First-principles data

formula	case	method	remark	out-of-plane electric field in the film (negative when opposite to the polarization) [MV/cm]
shorted SrRuO3(001)/BaTiO3(001)/SrRuO3(001) MFM stack (tetragonal P4mm ferroelectric, SrO electrode termination)	thickness 25 cation planes, terminated by TiO2, SrRuO3 in the cubic perovskite structure strained to match the ferroelectric, abrupt junctions, single-domain state	RPBE on r2SCAN+rVV10 geometries	not checked against measurements; a band edge is near the Fermi level in r2SCAN+rVV10, so carriers may spill into the film	-1.7